Simulation summary

Compound  Symmetry  System  Method  Remark  Result  experiment
yttrium oxyfluoride  P4/nmm, no. 129  -  DFT (r2SCAN)  -  average ε∞ 3.715; orientationally averaged refractive index in the long-wavelength limit 1.927; linear birefringence (e-ray index minus o-ray index) -0.047  YOF (orthorhombic): refractive index = 1.76 (at 589 nm)
MgCu2HfTe4  I-42m, no. 121  under biaxial strain of -1% in the (001) plane  DFT (r2SCAN)  doubtful  average ε∞ 8.716; orientationally averaged refractive index in the long-wavelength limit 2.952  -
KIn4I5  I4/m, no. 87  -  SG4  -  average ε∞ 6.250; orientationally averaged refractive index in the long-wavelength limit 2.500  -
Ag3ScCl6  R-3, no. 148  -  DFT (PBEsol)  -  average ε∞ 4.612; orientationally averaged refractive index in the long-wavelength limit 2.147; linear birefringence (e-ray index minus o-ray index) -0.015  -
BaCaZnTe3  Cmcm, no. 63  -  DFT (PBEsol)  -  average ε∞ 7.658; orientationally averaged refractive index in the long-wavelength limit 2.767  -
Rb5CuSb2  R-3m  -  DFT (PBEsol)  doubtful  average ε∞ 6.826; orientationally averaged refractive index in the long-wavelength limit 2.613  -
CaMg2CdO4  Cmmm  -  DFT (LDA)  -  average ε∞ 4.046; orientationally averaged refractive index in the long-wavelength limit 2.011  -
ordered MgZn0.5Cd0.5PtO4  Imm2, no. 44  -0.5% strain applied along the [010] axis  DFT (PBEsol)  doubtful  average ε∞ 5.363; orientationally averaged refractive index in the long-wavelength limit 2.316  -